Formula & Symmetry & Case & Functional & Remark & Result & expt. \\
\hline
CuSb2Te & P-3m1 & - & r2SCAN+D4 & - & shear modulus 12 GPa; Young's modulus 33 GPa & - \\
VTa2C3 & P-3m1 & - & r2SCAN meta-GGA & - & bulk modulus 298 GPa & - \\
SrCa3Hf4O12 & R3c & - & r2SCAN meta-GGA & - & volume 13.2 Å³ per atom & - \\
Mg2Rb3Cl7 & I4/mmm & - & r2SCAN meta-GGA & - & net magnetic moment 0.00 μB per atom & - \\
Ta2HfC3 & P4/nmm & (110) surface & r2SCAN meta-GGA & - & surface energy 1.69 J/m² & - \\
Ba2(SO4)2·H2O & P31 & - & r2SCAN meta-GGA & - & net magnetic moment 0.00 μB per atom & - \\
NiAs-type CoSb & P63/mmc & (10-10) surface, slab: large & r2SCAN meta-GGA & - & adsorption energy of H by r2SCAN -0.61 eV; adsorption energy of S by r2SCAN -1.18 eV; adsorption energy of H less that of S by r2SCAN 0.57 eV & - \\
ThLi2N2 & P-3m1 & - & HSE06 hybrid DFT & - & theoretical least direct gap 3.46 eV; theoretical band gap with spin-orbit coupling 3.17 eV & - \\
Zr2TaSn2C2 & R-3m & - & r2SCAN meta-GGA & - & net magnetic moment 0.00 μB per atom & - \\
Ti3AlO8 & P2/m & - & r2SCAN+U & the magnetic order is undecided & largest atomic moment 0.12 μB; magnetisation 0.05 T; size of the spin polarisation at Fermi level 41 %; lead of parallel spins over the best other order 1 meV per magnetic atom & - \\
ThGe & P63/mmc & - & r2SCAN meta-GGA & - & density 7.35 g/cm³; energy above competing phases 402 meV/atom; cohesive energy 5.42 eV/atom; states at Fermi level 0.09 per eV per atom & ThGe (Fm-3m): density = 9.17 g/cm³ (theoretical) \\
IrPS & Pca21 & - & r2SCAN+rVV10 & - & bulk modulus 208 GPa & - \\
Mg8Bi2Te5 & I-4m2 & - & r2SCAN+rVV10 & - & net magnetic moment 0.00 μB per atom & - \\
Al3BaSi & P4/nmm & - & r2SCAN meta-GGA & - & surface energy of the lowest termination of the easiest face 0.52 J/m²; work function of the lowest termination of the easiest face 1.80 eV & - \\
GaHg2Cu & I4/mcm & - & r2SCAN meta-GGA & - & formation energy 0.07 eV per atom & - \\
RhNa2F6 & P-31m & - & r2SCAN meta-GGA & - & density 3.73 g/cm³; energy above competing phases 20 meV/atom; cohesive energy 3.79 eV/atom & - \\